With rev-vdW-DF2, we obtain for the loss of one H atom from adsorbed CNH to the Al/Ru-terminated RuAl(110) surface, leaving CN* and H* a transition-state N–H bond length for the bond being broken of 1.47 angstrom, a modulus of the imaginary harmonic frequency of the transition structure on a rigid slab of 983 cm^-1, a net QTAIM charge on the adsorbate in the transition state of -0.64 e and a ZPE correction to the forward barrier of -0.13 eV.
With rev-vdW-DF2, we obtain for *CH$_2$CH(CH$_2$)NH → *CH$_2$CH(CH$_2$)N + *H on NiAl(100) (Al-terminated) a transition-state N–H bond length for the bond being broken of 1.61 angstrom, a modulus of the imaginary harmonic frequency of the transition structure on a rigid slab of 1435 cm^-1, a net QTAIM charge on the adsorbate in the transition state of -2.90 e and a ZPE correction to the forward barrier of -0.24 eV.
Calculations on *CNH$_2$ → *CNH + *H on Mo$_5$Si$_3$(110) (Si-terminated) with rev-vdW-DF2 yield a transition-state N–H bond length for the bond being broken of 1.57 angstrom, a modulus of the imaginary harmonic frequency of the transition structure on a rigid slab of 1109 cm^-1, a net QTAIM charge on the adsorbate in the transition state of -1.42 e and a ZPE correction to the forward barrier of -0.20 eV.
With rev-vdW-DF2, we obtain for the decomposition of adsorbed CH$_3$NH to adsorbed CH$_3$N and adsorbed H on silicon-terminated HfSi(210) (indexed with b < c < a) a transition-state N–H bond length for the bond being broken of 1.38 angstrom, a modulus of the imaginary harmonic frequency of the transition structure on a rigid slab of 1265 cm^-1, a net QTAIM charge on the adsorbate in the transition state of -1.20 e and a ZPE correction to the forward barrier of -0.18 eV.
With rev-vdW-DF2, we obtain for the reaction NH* + O* → OH* + N* on Al-terminated D023-ZrAl3(110) a transition-state N–H bond length for the bond being broken of 1.64 angstrom, a d$_{TS}$(H-O), forming bond of 1.08 angstrom, a modulus of the imaginary harmonic frequency of the transition structure on a rigid slab of 266 cm^-1, a net QTAIM charge on the adsorbate in the transition state of -3.05 e and a ZPE correction to the forward barrier of -0.09 eV.